Simulation summary

crystal, space group, functional, result
monoclinic Y6AuTe3S2, C2/m, r²SCAN+rVV10, ω_p 2.35 eV; square root of the mean-square Fermi velocity 3.73 ×10⁵ m/s; ρλ 35.1 ×10⁻¹⁶ Ω m²; minimum plasma frequency 2.33 eV; plasma frequency along the direction where it is highest 2.36 eV; resistivity scaling figure of merit ρλ for the best axis 34.7 ×10⁻¹⁶ Ω m²
Pt2Zn, P2/m, r²SCAN, ω_p 6.17 eV; square root of the mean-square Fermi velocity 6.74 ×10⁵ m/s; ρλ 9.21 ×10⁻¹⁶ Ω m²; minimum plasma frequency 5.27 eV; plasma frequency along the direction where it is highest 7.24 eV; resistivity scaling figure of merit ρλ for the best axis 6.56 ×10⁻¹⁶ Ω m²
AgSnSb2Te4, P2/m, r²SCAN+rVV10, ω_p 5.36 eV; square root of the mean-square Fermi velocity 7.88 ×10⁵ m/s; ρλ 14.3 ×10⁻¹⁶ Ω m²; minimum plasma frequency 5.11 eV; plasma frequency along the direction where it is highest 5.54 eV; resistivity scaling figure of merit ρλ for the best axis 13.8 ×10⁻¹⁶ Ω m²
rhombohedral intermetallic Nb2Cr3Mn, R-3m, r²SCAN, ω_p 3.54 eV; square root of the mean-square Fermi velocity 3.16 ×10⁵ m/s; ρλ 13.5 ×10⁻¹⁶ Ω m²; minimum plasma frequency 3.31 eV; plasma frequency along the direction where it is highest 3.65 eV; resistivity scaling figure of merit ρλ for the best axis 13.2 ×10⁻¹⁶ Ω m²
monoclinic intermetallic MgInSn, P2/m, r²SCAN, ω_p 8.15 eV; square root of the mean-square Fermi velocity 12.6 ×10⁵ m/s; ρλ 9.79 ×10⁻¹⁶ Ω m²; minimum plasma frequency 7.45 eV; plasma frequency along the direction where it is highest 8.55 eV; resistivity scaling figure of merit ρλ for the best axis 8.93 ×10⁻¹⁶ Ω m²
cubic iron ditelluride, Pa-3, r²SCAN, ω_p 1.70 eV; square root of the mean-square Fermi velocity 2.40 ×10⁵ m/s; ρλ 46.0 ×10⁻¹⁶ Ω m²
Y3RhIr2Al2Sn, Amm2, r²SCAN, ω_p 3.39 eV; square root of the mean-square Fermi velocity 3.95 ×10⁵ m/s; ρλ 17.9 ×10⁻¹⁶ Ω m²; minimum plasma frequency 2.31 eV; plasma frequency along the direction where it is highest 4.79 eV; resistivity scaling figure of merit ρλ for the best axis 8.89 ×10⁻¹⁶ Ω m²
orthorhombic Y5Sb4S, Immm, r²SCAN+rVV10, ω_p 3.04 eV; square root of the mean-square Fermi velocity 6.52 ×10⁵ m/s; ρλ 36.2 ×10⁻¹⁶ Ω m²; minimum plasma frequency 2.58 eV; plasma frequency along the direction where it is highest 3.26 eV; resistivity scaling figure of merit ρλ for the best axis 31.6 ×10⁻¹⁶ Ω m²
YOsPO, P4/nmm, r²SCAN, ω_p 3.21 eV; square root of the mean-square Fermi velocity 5.74 ×10⁵ m/s; ρλ 27.8 ×10⁻¹⁶ Ω m²; minimum plasma frequency 0.45 eV; plasma frequency along the direction where it is highest 3.92 eV; resistivity scaling figure of merit ρλ for the best axis 18.6 ×10⁻¹⁶ Ω m²
MgRhGa2, P21/c, r²SCAN, ω_p 2.45 eV; square root of the mean-square Fermi velocity 3.93 ×10⁵ m/s; ρλ 34.8 ×10⁻¹⁶ Ω m²; minimum plasma frequency 1.98 eV; plasma frequency along the direction where it is highest 2.75 eV; resistivity scaling figure of merit ρλ for the best axis 28.3 ×10⁻¹⁶ Ω m²
monoclinic Ni5Te (nickel telluride), C2/m, r²SCAN, ω_p 2.99 eV; square root of the mean-square Fermi velocity 2.11 ×10⁵ m/s; ρλ 12.8 ×10⁻¹⁶ Ω m²; minimum plasma frequency 2.48 eV; plasma frequency along the direction where it is highest 3.32 eV; resistivity scaling figure of merit ρλ for the best axis 10.6 ×10⁻¹⁶ Ω m²
cubic intermetallic YZrFe4, F-43m, r²SCAN, ω_p 2.86 eV; square root of the mean-square Fermi velocity 3.86 ×10⁵ m/s; ρλ 27.2 ×10⁻¹⁶ Ω m²; current spin polarisation P 57 %
La2ScIr3Ge4, P-4m2, r²SCAN, ω_p 4.11 eV; square root of the mean-square Fermi velocity 4.78 ×10⁵ m/s; ρλ 14.8 ×10⁻¹⁶ Ω m²; minimum plasma frequency 2.32 eV; plasma frequency along the direction where it is highest 4.75 eV; resistivity scaling figure of merit ρλ for the best axis 11.4 ×10⁻¹⁶ Ω m²
tetragonal intermetallic Mg9InBi2, P4/mmm, r²SCAN, ω_p 5.82 eV; square root of the mean-square Fermi velocity 9.62 ×10⁵ m/s; ρλ 14.5 ×10⁻¹⁶ Ω m²; minimum plasma frequency 5.09 eV; plasma frequency along the direction where it is highest 6.16 eV; resistivity scaling figure of merit ρλ for the best axis 13.0 ×10⁻¹⁶ Ω m²
rhombohedral intermetallic Ta3V3Ir2, R32, r²SCAN, ω_p 3.77 eV; square root of the mean-square Fermi velocity 4.51 ×10⁵ m/s; ρλ 16.0 ×10⁻¹⁶ Ω m²; minimum plasma frequency 3.75 eV; plasma frequency along the direction where it is highest 3.78 eV; resistivity scaling figure of merit ρλ for the best axis 15.9 ×10⁻¹⁶ Ω m²
tetragonal intermetallic Y2Ni3AuGa4, P-4m2, r²SCAN, ω_p 4.51 eV; square root of the mean-square Fermi velocity 4.95 ×10⁵ m/s; ρλ 12.7 ×10⁻¹⁶ Ω m²; minimum plasma frequency 3.03 eV; plasma frequency along the direction where it is highest 5.10 eV; resistivity scaling figure of merit ρλ for the best axis 9.96 ×10⁻¹⁶ Ω m²